First-principles data

Q: What does r2SCAN meta-GGA give for a Si dangling bond (backed by three Si, a centre of the Pb family) near the interface of SiO2 on Si0.75Ge0.25(110) strained to Si (0.7 Å into the Si0.75Ge0.25 from interface 2, total charge -1, reaction: Si-H + H in a bond of the channel → bare Si + H2) (remark: one path at one site in one model; the bonds that change differ from those named; the same calculation in HSE06 missed its lab check)?
A: The reaction energy (final less initial state) is -0.19 eV.

Task: estimate the HSE06 hybrid DFT result for a defect pair of barium replacing hafnium and sulfur replacing oxygen in monoclinic hafnia [P2_1/c] (in its lowest form at each charge) (remark: not checked against measurements).
Answer: change in formation energy at a hydrostatic volume change of -1.5% (charge +2, Fermi level at the valence band top) 380 meV, change in formation energy at a hydrostatic volume change of +1.5% (charge +2, Fermi level at the valence band top) -405 meV, change in formation energy at -2% biaxial strain in the (001) plane (charge +2, Fermi level at the valence band top) 783 meV, change in formation energy at +2% biaxial strain in the (001) plane (charge +2, Fermi level at the valence band top) -912 meV, change in formation energy at -1% strain under uniaxial stress along [100] (charge +2, Fermi level at the valence band top) 110 meV and change in formation energy at +1% strain under uniaxial stress along [100] (charge +2, Fermi level at the valence band top) -122 meV

Q: What does HSE06 hybrid DFT give for a vacancy of O next to a vacancy of Si in ZrSiO4 [I41/amd] (charge -3, spin 1/2, about Cs symmetry, nucleus: Zr with 7 O at 2.00 to 2.36 Å, 3.71 Å from the atom with the most spin)?
A: The net spin on the atom (in its Voronoi cell) is 0.180 electrons, the net s spin on the atom (in its PAW sphere) is 0.015 electrons, the net p spin on the atom (in its PAW sphere) is 0.003 electrons, the net d spin on the atom (in its PAW sphere) is 0.088 electrons and the net f spin on the atom (in its PAW sphere) is 0.001 electrons.

Q: What does RPBE//rev-vdW-DF2 give for the reaction Hf(cyclo[CCHCHCHCH])Cp(NH)Cl* → Hf(cyclo[CCHCHCHCH])Cp(NH)* + Cl* on Hf/N-terminated HfN(100)?
A: The activation barrier from the adsorbed reactant is 0.90 eV.

Q: What does rev-vdW-DF2 give for Cl(ads) on Ru(0001) predosed with O to 9.8 atoms per nm² (1.02 nm² cell)?
A: The shortest bond from adsorbate Cl to surface Ru is 2.49 Å.

Q: What does LC-ωPBE-D3(BJ)/SMD//B3LYP-D4 give for the aqueous reaction Ge(OH)3-OH + HF (Ge-O bond cleavage) (3 further explicit waters, etchant at 1 mol/L, associative path) (remark: this method missed its lab check)?
A: The Gibbs energy of the reactant complex relative to the separated reactants (25 °C) is 16.8 kJ/mol, the Gibbs energy of the second intermediate relative to the separated reactants (adduct, 25 °C) is 6.2 kJ/mol and the Gibbs energy of the product complex relative to the separated reactants (25 °C) is 12.2 kJ/mol.

Q: What does rev-vdW-DF2 give for the band of the antisymmetric Hf-Cl stretch of Cl bonded to Hf (one mode per cell) at the reacting site after the step HfCl4 → HfCl3* + Cl* on InAs(110) (bare) (1.6 nm² cell) (remark: the product may have lower forms)?
A: The harmonic wavenumber is 352 cm-1.

Task: estimate the HSE06 on r2SCAN geometries result for a Ga atom (with a share of the trapped electrons; neighbours O at 1.94, 1.97 and 2.06 Å; nearest metal Zn at 2.44 Å; 3.0 Å from the defect) at interstitial H (charge -1; as a hydroxyl; nearest metals Ga at 2.4 Å, Zn at 2.7 Å, Ga at 2.7 Å, Ga at 3.0 Å and Zn at 3.1 Å) in amorphous gallium zinc oxide with an atomic Ga:Zn ratio of 2:1 (remark: such values missed their lab check; a learned potential made the glass; metals trap two of the electrons).
Answer: quadrupole coupling C_Q of ⁷¹Ga -24.9 MHz and field-gradient asymmetry η 0.78

Task: estimate the r2SCAN meta-GGA result for RuSi [Pm-3m] (in biaxial tension in (110), equal strains in the plane, free along its normal) (remark: not checked against measurements; run without spin, though a magnetic state lies lower at the highest stress; in r2SCAN an instability sets in before the peak).
Answer: ideal biaxial strength (first peak of the true stress) 25.5 GPa, engineering biaxial strain at the peak stress 12 % and ratio of the ideal strength to the biaxial modulus 0.060

Task: estimate the HSE06 hybrid DFT result for a defect pair of germanium replacing gallium and magnesium replacing gallium in beta-gallium(III) oxide [C2/m] (charge +1, spin 1/2, on the Ga site with 4 O at a mean 1.84 Å and the Ga site with 6 O at a mean 2.00 Å, about C1 symmetry, nucleus: Ga with 4 O at 1.82 to 1.91 Å, 3.25 Å from the atom with the most spin) (remark: the sign means little, as η is near 1).
Answer: quadrupole coupling eQVzz/h of ⁶⁹Ga 25.6 MHz and field-gradient asymmetry η 0.96

Task: estimate the GGA-PBEsol result for the band of the Ge-O stretch of OH bonded to Ge (2 modes per cell) at the reacting site after the step O-H* + HfCl4 → O-HfCl3* + HCl on germanium (100)-(2×1) surface with one OH group and one hydrogen atom per dimer and the groups lined up on one side of the row (1.3 nm² cell) (remark: not checked against measurements; the product may have lower forms).
Answer: infrared intensity (per cell, field normal to the surface) 24 km/mol

Q: What does HSE06 on r2SCAN geometries give for an O atom (bonded to 2 In and 1 Ga; 2.83 Å from the defect) at an O vacancy holding two H (charge 0; as two H on metals; the missing O was bonded to 2 In and 2 Ga; nearest metals Ga at 2.2 Å, Ga at 2.2 Å, In at 2.3 Å, In at 2.8 Å and In at 3.4 Å) in amorphous In-Ga oxide (In:Ga = 1:1) (remark: such values missed their lab check; a learned potential made the glass)?
A: The quadrupole coupling C_Q of ¹⁷O is 5.84 MHz.

Q: What does r2SCAN+rVV10 give for Mo(CO)6 adsorbed on fluorinated anatase TiO2(101), with 5.2 terminal F and 5.2 bridging F per nm² (coverage 0.86 per nm², intact) (remark: the gap nearly closes, so it's sensitive to the cell and method)?
A: The net Bader charge on the adsorbate is 0.04 e and the vacuum level shift on adsorption is -0.21 eV.

Task: estimate the TASK result for indium substituting for aluminum near the interface of amorphous Al2O3 on amorphous InGa3Zn2O8 (0.0 Å into the amorphous InGa3Zn2O8 from interface 2, at a site bonded to 4 O) (remark: one site in one model; shallow levels aren't counted).
Answer: stable charge with the Fermi level at the VBM of amorphous InGa3Zn2O8 1 e and stable charge with the Fermi level at the CBM of amorphous InGa3Zn2O8 0.00 e

Q: What does DLPNO-CCSD(T)/CBS//B3LYP-D4 plus ωB97M-V/SMD solvation give for Si–O bond cleavage in Si(OH)3-OH by F⁻ in aqueous solution (2 further explicit waters, etchant at 1 mol/L, associative path) (remark: this method missed its lab check; the change with temperature is unreliable)?
A: The log10 of the Eyring rate per bond in s⁻¹ (80 °C, 1 mol/L of etchant) is 2.0.

Task: estimate the r2SCAN meta-GGA result for As on N's site next to As on N's site in wurtzite GaN [P63mc] (net spin 1 μB at charge +1 and 0 μB at charge 0) (remark: such barriers missed their lab check, and real ones can be far lower).
Answer: classical capture barrier from the configuration-coordinate curves (electron capture at charge +1) 0.37 eV, Marcus capture barrier (electron capture at charge +1) 0.58 eV, classical capture barrier from the configuration-coordinate curves (hole capture at charge 0) 0.08 eV and Marcus capture barrier (hole capture at charge 0) 0.04 eV